Calculated properties

Q: What does MACE-MPA-0+D3(BJ) (machine-learned potential) give for ordered Mg0.75Zn0.25O (No. 221)?
A: The average volume per atom is 9.5 Å3/atom.

Task: estimate the HSE06@PBE result for a (010) surface slab of CsRbAu2Se2 (thickness t ≈ 11 Å (ordered-cell indices), K substitution at the outermost Rb sites).
Answer: electron affinity χ 2.34 eV

Task: estimate the PBE result for a neutral O interstitial in Al2InGaO6 (P-3m1) (30-atom cell, from the pure elements).
Answer: E_f 2.00 eV

Task: estimate the PBE result for RuCuAl4 (No. 123).
Answer: near-Fermi-level density of states (DOS, window half-width ≈ 0.4 eV) 0.372 states/eV per atom

Task: estimate the HSE06@PBE result for a (10-10) slab of B4 MgO (14.3 Å thick film).
Answer: electron affinity χ 2.20 eV
Experimentally, MgO (Fm-3m) has an electron affinity of 1 eV.

Task: estimate the r2SCAN result for an Ag substitutional (AgAl) in Al (No. 139) (site fraction 1/36).
Answer: near-Fermi-level density of states (DOS, window half-width ≈ 0.4 eV) 0.364 states/eV per atom

Q: What does PBE give for an In-for-Sn substitution (InSn) in tetragonal SnF2 (25% In substitution)?
A: The total magnetization of the cell is 1 μ_B and the highest spin magnetic moment among all atomic sites is 0.837 μ_B.

Q: What does rev-vdW-DF2 give for Fe substituting for Mo (next to 6 Se) in MoSSe (P-6m2) (1 in 8)?
A: The total magnetization of the cell is 2.003 μ_B and the highest spin magnetic moment among all atomic sites is 1.773 μ_B.